With PBEsol ΔSCF on r²SCAN+rVV10 geometries, we obtain for an F atom (bonded to C, and to Si of the surface) of intact adsorbed CHF3 on clean β-Si₃N₄(0001) surface (coverage 0.67 per nm²) (remark: its lab check passed, but had no case like this; the surface is metastable, as it has a lower form; at best metastable, as a reacted form is lower; less sure, as electrons probably drifted into a level that the hole pulls down) a core-level F 1s binding energy (from the vacuum level of the adsorbate-free surface, calibrated to one measured line) of 693.90 eV. With DFT-r2SCAN, we obtain for an additional Cl atom in a-Ir₄₅Ta₅₅ (in one cell, at the highest saddle of the easiest endless path, with nearby atoms Ta 2.35, Ir 2.38, Ta 2.38, Ta 2.39, Ir 2.50, Ta 2.91 Å away, without zero-point energy) (remark: not checked against measurements; for H in metallic glasses such barriers are mostly above the measured ones; a learned potential made the glass) an activation energy of permeation (per atom, from Cl2 gas) of 2.97 eV. Calculations on hydrolysis of the Mo–O bond in the MoO₃ cluster model MoO₂(OH)-OMoO₂OH by H2O in aqueous solution (2 further explicit waters, in pure water, hydrolysis) with LC-ωPBE-D3(BJ)/SMD//B3LYP-D4 (remark: this method missed its lab check; the metal has fewer neighbors than in many solids, so may react far more easily than its film; the metal may hold too few waters; ωB97M-V's barriers on metals are below measured ones; forms with a further bridge, which can be much lower, were left out) yield a Gibbs energy barrier at 25 °C (largest rise from the reactants or any minimum reached first) of 41.4 kJ/mol and a log10 of the Eyring rate per bond in s⁻¹ (25 °C, in pure water) of 5.5. Calculations on the band of the antisymmetric Hf-Cl stretch of Cl bonded to Hf (one mode per cell) at the reacting site after the step S-H* + HfCl4 → S-HfCl3* + HCl on mixed adlayer of H₂S, SH and H on sphalerite-structure ZnS(110), formed by adsorbing one molecule per top-layer Zn and dissociating a third of the molecules (1.2 nm² cell) with DFT-PBEsol (remark: not checked against measurements; the product may have lower forms) yield an infrared intensity (per cell, field normal to the surface) of 3.0 km/mol. Calculations on the intermediate in the aqueous cleavage of the Si-H bond of Si(SiH3)3-H (a cluster model of silicon) by F⁻ (4 further explicit waters, etchant at 1 mol/L, associative path; at this point: adduct) with B3LYP-D4/C-PCM yield a Si-H distance (bond to the leaving group) of 1.489 Å, a Si-F distance (new bond) of 2.015 Å and an angle between the new bond and the bond to the leaving group of 84 degrees. Calculations on the band of the rock of CH3 bonded to N (the 2nd highest in wavenumber of 3 such; one mode per cell) at the reacting site before the step NMe2* → MeN=CH2* + H* (earlier: NMe2 is adsorbed alone) on pristine Ru(0001) (1.0 nm² cell) with rev-vdW-DF2 (remark: such values missed their lab check in r2SCAN+rVV10) yield a harmonic wavenumber of 1080 cm-1. With r²SCAN-D4//ωB97X-D3(BJ), we obtain for the gas-phase ligand exchange Ru(MeCp)2 + Al(CH3)3 → Ru(MeCp)(CH3) + Al(MeCp)(CH3)2 (remark: not checked against measurements; one step's saddle wasn't found in DFT) a transition-state enthalpy at 298 K (relative to the separated reactants, singlet path, step 1 of 2) of 125.7 kJ/mol. With DFT-HSE06, we obtain for the gallium-fluorine pair (Ga_Al–F_O) in sapphire (alumina) (charge 0, spin 1/2, about C1 symmetry, nucleus: O with 3 Al at 1.85 to 1.98 Å and 1 Ga at 2.02 Å, 2.02 Å from the atom with the most spin) (remark: this charge is never the stable one) a net p spin on the atom (in its PAW sphere) of 0.010 electrons. With PBEsol on HSE06 geometries, we obtain for the titanium-magnesium pair (Ti_Si–Mg_Si) in 4H-silicon carbide (4H polytype, charge 0, spin 1, on the quasi-cubic site of Si and the quasi-cubic site of Si, about C1 symmetry) (remark: such values missed their lab check; the ground state is unsure; not corrected for spin contamination) a zero-field splitting D (spin-spin part only) of 989 MHz and a size of the zero-field splitting E (spin-spin part only) of 185 MHz. With optB88-vdW//rev-vdW-DF2, we obtain for SiH₃SiHSiH₃* dissociation to SiH₃SiH* and SiH₃* on the mixed Ni/Si termination of NiSi(010) (b < a < c setting) (remark: not checked against measurements; the surface itself rearranges; an adsorbate has partly split; a pose with a barely broken bond is lower) a reaction energy (each species adsorbed separately) of -0.47 eV. Calculations on the reaction Al(EtCp)I2* → AlI2* + (EtCp)* on Al/Co-terminated CoAl(110) with harmonic transition-state theory on r²SCAN+rVV10//rev-vdW-DF2 (remark: the same calculation in rev-vdW-DF2 missed its lab check on barriers; a bond is so stretched that an adsorbate may be little more than its pieces; an adsorbate's ring lies on the surface, and has nearly left its metal; the energy of spin polarization is rev-vdW-DF2's; the program warned about an electronic state; the barrier may be far too high, as the path may not begin at the reactant's lowest pose; the slab's lower magnetic state isn't used) yield a log10 of the forward rate constant in s⁻¹ (200 °C) of -4.0, a log10 of the forward rate constant in s⁻¹ (300 °C) of -0.9 and a log10 of the forward rate constant in s⁻¹ (400 °C) of 1.4. Calculations on O bound to the Hf vacancy in hafnium diboride (P6/mmm, hexagonal) with RPBE on rescaled r²SCAN geometries (remark: not checked against measurements) yield a log10 of the vacancies per host atom needed to trap half of the O (100 °C) of -26.1, a log10 of the vacancies per host atom needed to trap half of the O (400 °C) of -15.0 and a log10 of the vacancies per host atom needed to trap half of the O (800 °C) of -9.9. With DFT-HSE06, we obtain for the hydrogen-magnesium pair (Hᵢ–Mg_Hf) in baddeleyite-type hafnium oxide (net spin 1 μB at charge -2 and 0 μB at charge -3, in a metastable form at charge -2) (remark: one charge is never the lowest (negative U); the pair isn't bound at some charges; such energies were too low in their lab check) a vertical photoionization energy (electron release from charge -3) of 4.30 eV. Calculations on rutile TiO2 with 3 B for Ti and 1 interstitial B in 16 formula units (lowest arrangement found, stress-free, space group P1, the ideal rutile cell's axes a ≤ b) with DFT (LDA) (remark: not checked against measurements; the rutile cell can't hold a distortion that may lower it) yield a lattice constant a of 4.567 Å, a lattice constant b of 4.632 Å, a lattice constant c of 2.842 Å, a volume per formula unit of 30.05 Å³ and a largest deviation of a cell angle from 90° of 0.2 degrees. With a mean-field microkinetic model on rev-vdW-DF2 (worse than guessing on published processes), we obtain for Ni(111) substrate under thermal ALD of Ni (Ni(Me-amd)2 dose, then NH₃, then H₂) (doses: 10 Pa for 2 s then 100 Pa for 10 s then 100 Pa for 10 s, with 5 s purges, Me-amd: N,N'-dimethylacetamidinate) (remark: this model missed its lab check; the model has no sink for the precursor's carbon, so any that stays limits growth; no sign that the precursor is stable; the precursor may go on decomposing, so the real window may end far lower; the film may be impure) a highest temperature of the ALD window (scanned from 50 to 400 °C) of 400 °C. Calculations on an F atom (bonded to As of the surface) of reacted XeF2 (split into Xe (with no bond to the surface), F (on Ga) and F (on As)) on bare In0.5Ga0.5As(110) (coverage 0.69 per nm²) with PBEsol ΔSCF on r²SCAN+rVV10 geometries (remark: not checked against measurements; the alloy is an ordered stand-in; other products may be lower) yield a core-level F 1s binding-energy shift (relative to F bonded to Xe in gaseous XeF2) of -2.27 eV. With DFT-r2SCAN, we obtain for a magnesium substitutional on gallium (Mg_Ga) in zinc-blende gallium phosphide (F4̄3m, cubic) (charge -1) a Bader charge of P (mean over 4 atoms 2.5 Å from the defect's centre) of -1.04 e and a Bader charge of Ga (mean over 11 atoms 3.9 Å from the defect's centre) of 0.80 e. Calculations on Zr single adatom on anatase TiO₂ (101), no adsorbates with transition-state theory on PBEsol with r²SCAN+rVV10's prefactor (remark: the same calculation in r2SCAN+rVV10 missed its lab check on barriers; the adatom is metastable, as it's lower once it enters or rearranges the surface) yield a rate per path of hopping in the easiest direction (25 °C) of 1.6e-18 s⁻¹, a rate per path of hopping in the easiest direction (100 °C) of 2.1e-12 s⁻¹, a rate per path of hopping in the easiest direction (250 °C) of 2e-05 s⁻¹ and a rate per path of hopping in the easiest direction (400 °C) of 0.15 s⁻¹. With DFT-r2SCAN, we obtain for the yttrium-fluorine pair (Y_Zr–F_O) in monoclinic zirconia (charge 0, on the O site with 3 Zr at 2.05 to 2.16 Å) (remark: such values missed their lab check) an initial-state O 1s binding-energy shift from the perfect crystal (one atom 2.2 Å from the defect's centre) of -0.08 eV, an initial-state O 1s binding-energy shift from the perfect crystal (mean over 2 atoms 2.3 Å from the defect's centre) of -0.25 eV, an initial-state O 1s binding-energy shift from the perfect crystal (one atom 2.7 Å from the defect's centre) of -0.25 eV, an initial-state O 1s binding-energy shift from the perfect crystal (one atom 2.9 Å from the defect's centre) of -0.19 eV, an initial-state O 1s binding-energy shift from the perfect crystal (one atom 3.1 Å from the defect's centre) of 0.06 eV and an initial-state O 1s binding-energy shift from the perfect crystal (one atom 3.3 Å from the defect's centre) of 0.07 eV. Calculations on a shorted capacitor of polar (Pca21) Hf0.5Zr0.5O2 (001) on Ti-ended TiN(111) and under Ir(111) (8 cation planes thick, ordered alloy, rock-salt TiN and fcc Ir strained to fit the film, abrupt single-domain model, polarization counted from cubic fluorite, at the bottom electrode) with TASK on r²SCAN+rVV10 geometries (remark: the same calculation in r2SCAN+rVV10 missed its lab check; the top electrode is strained by up to 6.9%; includes any change in the interface's bonding) yield a change in the electron barrier on polarization switching (pointing away from the electrode minus toward it) of 0.80 eV. With r²SCAN+rVV10, we obtain for F₂ adsorbed on the clean Al(111) surface (coverage 0.91 per nm², reacted: split into 2 × F (on Al), 1 F-F bond opened) a shortest bond from adsorbate F to surface Al of 1.68 Å. Calculations on a freestanding (111)-oriented monoclinic ZrO₂ (P21/c) thin film with a thickness of 6 cation layers (bare, doped with 1 Si for Zr per 49 Å² cell, dopants in the second cation layer) with one-shot HSE06 on r²SCAN+rVV10 orbitals and geometries (remark: the same calculation in r2SCAN+rVV10 missed its lab check) yield a segregation energy from the film's middle (negative if favorable) of -0.616 eV per Si. Calculations on InAlP₂:Cd (P-4m2, [Cd] = 3.4×10²⁰ cm⁻³, 3.12% of Al sites) (ordered alloy, periodic array of neutral dopants, at the undoped r2SCAN lattice, no spin-orbit coupling) with DFT-r2SCAN (remark: the same calculation in HSE06 missed its lab check) yield an optical effective mass along c (undoped host with as many holes in rigid bands) of 0.715 m_e and an optical effective mass perpendicular to c (undoped host with as many holes in rigid bands) of 0.541 m_e. Calculations on one O2 molecule on free-standing monolayer 1H-MoS2 with a vacancy of one Mo and three of its S neighbours (cut from the upper face) (in its physisorption well on the upper side) with r²SCAN+rVV10 (remark: the defect has reconstructed, with an atom moved to another site; the molecule can also react with the sheet) yield a height of its centre of mass above the sheet's mid-plane of 3.23 Å, a lateral distance of its centre of mass from the defect's centre of 1.41 Å, an acute angle between the molecule's axis and the sheet's normal of 66 degrees, a Bader charge of the molecule of -0.04 e, a shortest distance from the molecule's O to the sheet's Mo of 3.63 Å and a shortest distance from the molecule's O to the sheet's S of 3.42 Å.